DFT results

* PtRhCo<sub>2</sub> (P2/m): PBEsol ΔH<sub>f</sub> 0.2 eV/atom
* PtPdNi<sub>2</sub> (Cm), spin-polarized, FM: LAK (remark: doubtful: it includes the strain energy of another functional's geometry) ΔH<sub>f</sub> 0.0 eV/atom
* SrAlSn (P6<sub>3</sub>/mmc): LAK (remark: doubtful: it includes the strain energy of another functional's geometry) ΔH<sub>f</sub> -0.4 eV/atom
* Hg<sub>2</sub>AsF (P3m1): PBEsol ΔH<sub>f</sub> -0.4 eV/atom
* Ti<sub>3</sub>GeO<sub>4</sub> (Imm2): LDA (remark: doubtful: it includes the strain energy of another functional's geometry) ΔH<sub>f</sub> -2.6 eV/atom
* In<sub>3</sub>P<sub>2</sub>As (Cm): PET-OMat-S+D3(BJ) (machine-learned potential) ΔH<sub>f</sub> -0.2 eV/atom
* MgZnSe2 (Cmmm): PBE ΔH<sub>f</sub> -0.9 eV/atom
* RuPd<sub>2</sub>NiSi<sub>2</sub> (P3m1): PBEsol ΔH<sub>f</sub> -0.5 eV/atom
* Au<sub>4</sub>Ga<sub>4</sub>S<sub>3</sub>Se<sub>5</sub> (P3m1): SevenNet-l3i5 (machine-learned potential) (remark: doubtful: it includes the strain energy of another functional's geometry) ΔH<sub>f</sub> -0.1 eV/atom
* PdPtP (P-62m): PBEsol ΔH<sub>f</sub> -0.4 eV/atom
* Co<sub>2</sub>Au<sub>2</sub>In<sub>3</sub>Al<sub>3</sub> (Pm): LDA (remark: doubtful: it includes the strain energy of another functional's geometry) ΔH<sub>f</sub> -0.2 eV/atom
* NiCu<sub>4</sub> (R-3m): SCAN (remark: doubtful: it includes the strain energy of another functional's geometry) ΔH<sub>f</sub> 0.0 eV/atom
* MgZnGaAl<sub>3</sub>O<sub>8</sub> (R3m): PBE (remark: doubtful: it includes the strain energy of another functional's geometry) ΔH<sub>f</sub> -2.7 eV/atom
* AuIn<sub>3</sub> (Pm-3n): PBE ΔH<sub>f</sub> 0.0 eV/atom
* NaBiTeSe (P3m1), P3m1 chemical order, 17% hetero-pairs: LDA (remark: doubtful: it includes the strain energy of another functional's geometry) ΔH<sub>f</sub> -0.4 eV/atom
* Ta4Ru2N3 (C2/m): PBEsol ΔH<sub>f</sub> -0.7 eV/atom
* MgHgTe2 (R3m): SevenNet-l3i5 (machine-learned potential) ΔH<sub>f</sub> -0.5 eV/atom
* FeAu<sub>2</sub>Ni (P4/mmm): PBE ΔH<sub>f</sub> 0.1 eV/atom
* Ti5SnN6 (C2/m): r2SCAN (remark: doubtful: it includes the strain energy of another functional's geometry) ΔH<sub>f</sub> -1.4 eV/atom
* Hf<sub>2</sub>Ti<sub>5</sub>N<sub>7</sub> (C2/m), C2/m chemical order, 52% hetero-pairs: PBEsol ΔH<sub>f</sub> -1.9 eV/atom
* WAs2 (I4/mmm): PBE+D3(BJ) ΔH<sub>f</sub> 0.2 eV/atom
* Sc<sub>2</sub>AlGaN<sub>4</sub> (P-1), P-1 chemical order, 60% hetero-pairs: PET-OMat-S (machine-learned potential) ΔH<sub>f</sub> -1.2 eV/atom
* zircon-type YAsO<sub>4</sub> (I4<sub>1</sub>/amd): PBE ΔH<sub>f</sub> -2.4 eV/atom
* LiLaCdSb2 (Pmmm): PET-OMat-S (machine-learned potential) ΔH<sub>f</sub> -0.6 eV/atom